DFT results

rev-vdW-DF2 predicts that SiH₃(NiPr₂) adsorbed on the clean Mo(110) surface (associative (non-dissociative) adsorption at 0.89 nm⁻²) (remark: at best metastable, as a reacted form is lower in r2SCAN+rVV10) has a shortest bond from adsorbate Si to surface Mo of 2.56 Å.
rev-vdW-DF2 gives SiCl₂SiCl₃* on the Si-terminated hexagonal MoSi₂(101̄1) surface a shortest bond from adsorbate Si to surface Mo of 2.60 Å, a shortest bond from adsorbate Si to surface Si of 2.87 Å, a longest Cl-Si bond length within the adsorbate of 2.15 Å and a Si-Si bond length within the adsorbate of 2.39 Å.
rev-vdW-DF2 gives SiH3 adsorbed on Si-terminated Mo5Si3(110) a shortest bond from adsorbate Si to surface Mo of 2.48 Å, a shortest bond from adsorbate H to surface Mo of 1.85 Å and a longest Si-H bond length within the adsorbate of 1.63 Å.
rev-vdW-DF2 predicts that SiHF on Si-terminated Mo₃Si(110) (remark: some starts fell apart, so it may be short-lived) has a shortest bond from adsorbate Si to surface Mo of 2.42 Å, a shortest bond from adsorbate Si to surface Si of 2.44 Å, a shortest bond from adsorbate H to surface Mo of 1.82 Å, a F-Si bond length within the adsorbate of 1.61 Å and a Si-H bond length within the adsorbate of 1.71 Å.